DFT results

At the r²SCAN level, Ca7ZnTa32O88 (P312) (no spin) shows a formation energy of -3.17 eV per atom. According to r²SCAN, the (001) facet of monoclinic Hf3FeGe3 (C2/m) has a surface energy of 1.57 J/m².